First-principles data

We ran DFT (r2SCAN) on N_O in a-InGaZnO4 (cooling rate 270 K/ps) (charge 0, with N bonded to Zn at 1.87 Å, Zn at 1.94 Å, In at 2.09 Å, In at 2.37 Å) (remark: a learned potential made the glass) and found that its Bader charge of that N is -1.21 e.